First-principles data

Within r2SCAN, Zr₂Al₅Si [Pbam, #55] is found to have an interband ε2 (0.5 eV) of 122, an interband ε2 (0.75 eV) of 73, an interband ε2 (1 eV) of 40, an interband ε2 (1.25 eV) of 25, an interband ε2 (1.5 eV) of 18 and an interband ε2 (2 eV) of 13.